Simulation summary

[r²SCAN] Ca2Cu3P4 in Ibam: interband ε2 (3 eV) = 9.2, interband ε2 (5 eV) = 9.4